Computed values

Zr3GeO [Cmcm] was studied in r2SCAN, where its intrinsic London penetration depth from r²SCAN, with any correction for spin-orbit coupling equals 76 nm, its coherence length ξ of the defect-free superconductor from r2SCAN, with any correction for spin-orbit interaction equals 3912 nm, its λ$_{ep}$⟨(ħω)²⟩ in r²SCAN, including any correction for spin–orbit coupling equals 257 meV² and its logarithmic average phonon frequency ω$_{log}$ in r2SCAN, including any spin-orbit correction equals 21.0 meV.

ScNiH$_4$ [Cmc2$_1$] was studied in r2SCAN, where its intrinsic London penetration depth from r²SCAN, with any correction for spin-orbit coupling equals 60 nm, its coherence length ξ of the defect-free superconductor from r2SCAN, with any correction for spin-orbit interaction equals 2778 nm, its λ$_{ep}$⟨(ħω)²⟩ in r²SCAN, including any correction for spin–orbit coupling equals 2169 meV² and its ω$_{ln}$ equals 43.0 meV.